Within transition-state theory on optB88-vdW//r2SCAN+rVV10, (cyclopentadienyl)tris(dimethylamido)hafnium adsorbed on a full inhibitor layer of diethyl sulfide (bound by Et2S → C4H9S* + ½ H2; 2.7 per nm²) on bare Cu(111) (1.48 nm² cell) (remark: not checked against measurements; with estimated vibrations) is found to have a lg(k_des/s⁻¹), molecular desorption, T = 150 °C of 9.2, a lg(k_des/s⁻¹), molecular desorption, T = 250 °C of 11.1 and a lg(k_des/s⁻¹), molecular desorption, T = 350 °C of 12.4. Within transition-state theory on ωB97M-V//r2SCAN+rVV10, H2 adsorbed on a full inhibitor layer of pivalic acid (bound by tBuCOOH + OH* → C5H9O2* + H2O; 3.6 per nm²) on non-crystalline Al₂O₃ with 7.2 surface OH groups per square nanometer (1.11 nm² cell) (remark: r2SCAN+rVV10 missed its lab check on layers' densities and losses; one patch of a glass that a learned potential made; the slab has a lower form) is found to have a lg(k_des/s⁻¹), molecular desorption, T = 150 °C of 12.4, a lg(k_des/s⁻¹), molecular desorption, T = 250 °C of 12.3, a lg(k_des/s⁻¹), molecular desorption, T = 350 °C of 12.2 and a lg(k_des/s⁻¹), molecular desorption, T = 450 °C of 12.2. Within transition-state theory on ωB97M-V//r2SCAN+rVV10, (tert-butyl)phosphine adsorbed on Si(100)-(2×1) with two H per dimer, one on each dimer atom (1.18 nm² cell) (remark: not checked against measurements) is found to have a lg(k_des/s⁻¹), molecular desorption, T = 150 °C of 12.3. MoO2Cl2 adsorbed on a full inhibitor layer of pinacolborane (bound by HBpin + H* → BC6H12O2* + H2; 2.8 per nm²) on non-crystalline SiO₂ with 4.1 surface OH groups per square nanometer (1.45 nm² cell) was studied in transition-state theory on HSE06-D3(BJ)//r2SCAN+rVV10 (remark: not checked against measurements; one patch of a glass that a learned potential made; the reference layer relaxed to a lower form; the slab has a lower form; with estimated vibrations), where its lg(k_des/s⁻¹), molecular desorption, T = 250 °C equals 12.6. Within transition-state theory on r2SCAN+rVV10, (cyclopentadienyl)tris(dimethylamido)hafnium adsorbed on a full inhibitor layer of acetylacetone (enol) (bound by Hacac + OH* → C5H7O2* + H2O; 3.3 per nm²), less one molecule per cell, on non-crystalline HfO₂ with 6.7 surface OH groups per square nanometer (1.19 nm² cell) (remark: not checked against measurements; one patch of a glass that a learned potential made; with estimated vibrations) is found to have a lg(k_des/s⁻¹), molecular desorption, T = 150 °C of 11.6. (cyclopentadienyl)tris(dimethylamido)hafnium adsorbed on a full inhibitor layer of acetic acid (bound by AcOH → C2H3O2* + ½ H2; 7.6 per nm²), less one molecule per cell, on bare Ru(0001) (1.57 nm² cell) was studied in transition-state theory on optB88-vdW//r2SCAN+rVV10 (remark: not checked against measurements; with estimated vibrations), where its lg(k_des/s⁻¹), molecular desorption, T = 150 °C equals 10.8 and its lg(k_des/s⁻¹), molecular desorption, T = 250 °C equals 12.4. Bis(ethylbenzene)molybdenum adsorbed on a full inhibitor layer of trimethoxy(propyl)silane (bound by Si(nPr)(OMe)3 → SiC5H13O2* + CH3O*; 1.7 per nm²) on bare TiN(100) slab (1.78 nm² cell) was studied in transition-state theory on r2SCAN+rVV10 (remark: not checked against measurements; with estimated vibrations), where its lg(k_des/s⁻¹), molecular desorption, T = 150 °C equals 12.2. HfCl4 adsorbed on a full inhibitor layer of hexafluoroacetylacetone (enol) (bound by Hhfac + NH2* → C5HO2F6* + NH3; 1.7 per nm²) on amorphous Si₃N₄ with 4.3×10¹⁴ cm⁻² NH₂ and 4.3×10¹⁴ cm⁻² NH (1.16 nm² cell) was studied in transition-state theory on rev-vdW-DF2//r2SCAN+rVV10 (remark: not checked against measurements; one patch of a glass that a learned potential made; the slab has a lower form; with estimated vibrations), where its lg(k_des/s⁻¹), molecular desorption, T = 150 °C equals 12.2.